Q: What does r²SCAN give for an Ir3Cr(211) slab (space group Pm-3m, no. 221)?
A: The surface energy is 3.1 J/m2.

Task: estimate the r²SCAN result for an In8Ag4Sr(100) slab (space group I4/mmm, no. 139).
Answer: surface energy 0.5 J/m2

Task: estimate the r²SCAN result for the (013) surface of K2PdO2 (space group Immm).
Answer: surface energy 0.7 J/m2

Task: estimate the DFT-LDA result for the (001) surface of Ti5VRh6 (space group Immm).
Answer: surface energy 2.6 J/m2

Task: estimate the r2SCAN+rVV10 result for a (103) slab of strontium bromide iodide (SrIBr) (space group Pnma, no. 62).
Answer: surface energy 0.3 J/m2

Task: estimate the r²SCAN result for a SnCuLa(10-13) slab (space group P63/mmc, no. 194).
Answer: surface energy 1.1 J/m2

Task: estimate the r²SCAN result for a Fe3Mn13(010) slab (space group Amm2, no. 38).
Answer: surface energy 1.8 J/m2

Q: What does r²SCAN give for the (111) surface of ThAg2Cd (space group Fm-3m)?
A: The surface energy is 1.2 J/m2.

Q: What does r²SCAN give for the (011) surface of Ag16Cu8NiO4(PO4)7 (space group P1) (remark: perhaps lowered by a distortion)?
A: The surface energy is 0.5 J/m2.

Task: estimate the r²SCAN result for a CuTi3N(001) slab (space group Cmcm, no. 63).
Answer: surface energy 2.3 J/m2

Task: estimate the r2SCAN+rVV10 result for a MgPbF6(0001) slab (space group R-3, no. 148).
Answer: surface energy 0.7 J/m2

Task: estimate the RPBE result for an Al2ZnPt5(111) slab (space group Cmmm, no. 65).
Answer: surface energy 1.5 J/m2

Q: What does r²SCAN give for an AgCo2La6(100) slab (space group Immm, no. 71) (spin-paired calculation)?
A: The surface energy is 0.8 J/m2.

Task: estimate the r2SCAN+rVV10 result for a Hg4TeSe3(110) slab (space group Pmn21, no. 31) (remark: perhaps lowered by a distortion).
Answer: surface energy 0.2 J/m2

Task: estimate the r²SCAN result for a Ta3HfSi2(110) slab (space group Fmm2, no. 42).
Answer: surface energy 2.5 J/m2

Q: What does r2SCAN+rVV10 give for the (001) surface of Si2BAs (space group I-42d) (remark: may be polar)?
A: The surface energy is 1.8 J/m2.

Task: estimate the r2SCAN+rVV10 result for a CuAg2SbS4(110) slab (space group I-42m, no. 121).
Answer: surface energy 0.5 J/m2

Task: estimate the r²SCAN result for a TiZn12Ge5O24(10-1) slab (space group P1, no. 1).
Answer: surface energy 1.1 J/m2

Task: estimate the r2SCAN+rVV10 result for a (100) slab of thallium chromate (Tl2CrO4) (space group Pnma, no. 62) (spin-paired calculation) (remark: perhaps lowered by a distortion).
Answer: surface energy 0.3 J/m2

Q: What does GGA-PBEsol give for a La5Ge3(10-12) slab (space group P63/mcm, no. 193)?
A: The surface energy is 0.8 J/m2.

Task: estimate the r²SCAN result for a (10-1) slab of copper metavanadate (CuV2O6) (space group P-1, no. 2).
Answer: surface energy 0.4 J/m2

Q: What does r²SCAN give for the (310) surface of VFe3Si2 (space group C2/m)?
A: The surface energy is 2.2 J/m2.

Task: estimate the r²SCAN result for a L21 GaMnNi2(331) slab.
Answer: surface energy 1.8 J/m2

Task: estimate the r²SCAN result for the (010) surface of Sr2MgWO6 (space group P21/c).
Answer: surface energy 1.2 J/m2